Simulation summary

According to PET-OMAD-S (machine-learned potential), Ga$_{2}$In$_{2}$AgLi$_{2}$NaS$_{8}$ [C2] has a polycrystalline transverse sound velocity of 2.061 km/s and a Debye temperature (elastic) of 244.6 K.
At the Stillinger-Weber (force field) level, the zinc cadmium mercury telluride ZnCdHg$_{2}$Te$_{4}$ [P$\bar{4}$2m] shows a polycrystalline transverse sound velocity of 1.574 km/s and a Debye temperature (elastic) of 164.8 K.
At the PET-OMat-S (machine-learned potential) level, intermetallic Fe$_{3}$Ni$_{3}$Pd$_{2}$ [Cmmm] shows a polycrystalline transverse sound velocity of 2.918 km/s and a Debye temperature (elastic) of 418.5 K.
At the PET-MAD-S 1.6 (machine-learned potential) level, HfTi5Si4 [P4/m] shows a polycrystalline transverse sound velocity of 4.091 km/s and a Debye temperature (elastic) of 537.6 K.
At the PBEsol level, the strontium lead selenide SrPb$_{2}$Se$_{3}$ [Immm] shows a polycrystalline transverse sound velocity of 1.964 km/s and a Debye temperature (elastic) of 211.9 K.
According to PET-OMat-S (machine-learned potential), intermetallic Gd$_{3}$Pd$_{3}$CdSn$_{2}$ [Amm2] has a polycrystalline transverse sound velocity of 1.737 km/s and a Debye temperature (elastic) of 205.5 K.
According to PET-MAD-S 1.6 (machine-learned potential), Y4Al3Zn3 [Amm2] has a polycrystalline transverse sound velocity of 2.930 km/s and a Debye temperature (elastic) of 345.0 K.
According to r2SCAN, Ni3PtSi4 [Pm] has a polycrystalline transverse sound velocity of 3.387 km/s and a Debye temperature (elastic) of 481.7 K.
According to SevenNet-0 (machine-learned potential), Sc6AlGaO [F-43m] has a polycrystalline transverse sound velocity of 2.889 km/s and a Debye temperature (elastic) of 366.3 K.
According to PBEsol, CoNiCu3 [I4mm] has a polycrystalline transverse sound velocity of 2.927 km/s and a Debye temperature (elastic) of 439.5 K.
At the MACE-MPA-0 (machine-learned potential) level, ordered KScTe0.5Se0.5S [Cm] shows a polycrystalline transverse sound velocity of 2.503 km/s and a Debye temperature (elastic) of 277.3 K.
At the MACE-MPA-0 (machine-learned potential) level, Zr3NiLiCuAl3 [P-62c] shows a polycrystalline transverse sound velocity of 3.058 km/s and a Debye temperature (elastic) of 399.1 K.
At the SevenNet-l3i5 (machine-learned potential) level, the lanthanum yttrium bismuth antimonide La$_{4}$Y$_{4}$BiSb$_{3}$ [I4mm] shows a polycrystalline transverse sound velocity of 1.545 km/s and a Debye temperature (elastic) of 164.6 K.
At the r2SCAN level, intermetallic TiCu$_{3}$Ni$_{2}$ [R3m] shows a polycrystalline transverse sound velocity of 2.995 km/s and a Debye temperature (elastic) of 436.2 K.
At the Stillinger-Weber (force field) level, Hg$_{8}$CdZnS$_{4}$Se$_{6}$ [C222] shows a polycrystalline transverse sound velocity of 1.709 km/s and a Debye temperature (elastic) of 191.9 K.
At the PBEsol+D3(BJ) level, Cd$_{3}$MgTe$_{2}$Se$_{2}$ [Cmm2] shows a polycrystalline transverse sound velocity of 1.606 km/s and a Debye temperature (elastic) of 173.2 K.
According to MACE-MPA-0 (machine-learned potential), intermetallic La$_{2}$Pd$_{2}$Pt$_{4}$Ga [C2] has a polycrystalline transverse sound velocity of 1.793 km/s and a Debye temperature (elastic) of 222.7 K.
At the PBEsol level, Sc$_{4}$SbAs$_{3}$O$_{12}$ [R3m] shows a polycrystalline transverse sound velocity of 2.763 km/s and a Debye temperature (elastic) of 379.7 K.
At the SevenNet-0 (machine-learned potential) level, K$_{6}$H$_{4}$ClF [C2/m] shows a polycrystalline transverse sound velocity of 2.413 km/s and a Debye temperature (elastic) of 275.2 K.
According to SevenNet-l3i5+D3(BJ) (machine-learned potential), the cadmium magnesium zinc telluride CdMgZn$_{4}$Te$_{6}$ [Cm] has a polycrystalline transverse sound velocity of 1.660 km/s and a Debye temperature (elastic) of 178.5 K.
At the r2SCAN level, the barium strontium lead fluoride BaSrPbF$_{6}$ [Imm2] shows a polycrystalline transverse sound velocity of 2.186 km/s and a Debye temperature (elastic) of 279.9 K.
At the r2SCAN level, NbV2Cr [C2/m] shows a polycrystalline transverse sound velocity of 2.523 km/s and a Debye temperature (elastic) of 352.2 K.
According to MACE-MPA-0 (machine-learned potential), intermetallic LaPdRh$_{3}$Hg [R3m] has a polycrystalline transverse sound velocity of 1.779 km/s and a Debye temperature (elastic) of 224.7 K.
At the r2SCAN level, AlIn5P2As3Sb [Pm] shows a polycrystalline transverse sound velocity of 2.489 km/s and a Debye temperature (elastic) of 273.6 K.
According to SevenNet-l3i5+D3(BJ) (machine-learned potential), CdMg4ZnTe6 [Cm] has a polycrystalline transverse sound velocity of 1.617 km/s and a Debye temperature (elastic) of 169.9 K.
According to SevenNet-0 (machine-learned potential), RuNi3Pt2 [Amm2] has a polycrystalline transverse sound velocity of 1.987 km/s and a Debye temperature (elastic) of 282.8 K.
According to PBEsol, the rubidium thallium bromide Rb$_{2}$TlBr$_{3}$ [Immm] has a polycrystalline transverse sound velocity of 1.264 km/s and a Debye temperature (elastic) of 124.8 K.
According to PET-OMAD-S (machine-learned potential), In$_{8}$N$_{4}$P$_{2}$SbAs [Cm] has a polycrystalline transverse sound velocity of 1.979 km/s and a Debye temperature (elastic) of 239.6 K.
According to SevenNet-l3i5 (machine-learned potential), NiPtAg4Cu10 [Pm] has a polycrystalline transverse sound velocity of 1.872 km/s and a Debye temperature (elastic) of 262.8 K.
According to PET-OMat-S (machine-learned potential), intermetallic LiZn$_{3}$Sc$_{8}$Ni$_{4}$ [I4/mmm] has a polycrystalline transverse sound velocity of 2.763 km/s and a Debye temperature (elastic) of 354.1 K.
At the PET-OMat-S (machine-learned potential) level, intermetallic HgMoNiIr [I4/mmm] shows a polycrystalline transverse sound velocity of 2.139 km/s and a Debye temperature (elastic) of 286.9 K.
At the PET-OMat-S (machine-learned potential) level, Rh2Co12NiPt [I4/mmm] shows a polycrystalline transverse sound velocity of 2.919 km/s and a Debye temperature (elastic) of 425.1 K.